Calculated properties

1. monoclinic Ba3 In2 P4 (space group No. 15): MACE-MPA-0+D3(BJ) (machine-learned potential) average volume per atom 29.4 A^3/atom